According to rev-vdW-DF2, the reaction RuF5* + AlH3* → AlH3F* + RuF4* on Ru(0001) (remark: this method puts whole depositions too far uphill) has a ΔE of reaction with adsorbates at infinite separation of -2.23 eV.
According to RPBE//rev-vdW-DF2, the reaction CF4* → CF3* + F* on Mo(110) (remark: not checked against measurements) has a ΔE of reaction with adsorbates at infinite separation of -1.12 eV.